First-principles data

Q: What does r2SCAN give for Lu7Bi8RhO32(011) surface (C2) (remark: may be polar)?
A: The surface formation energy is 0.93 J m-2.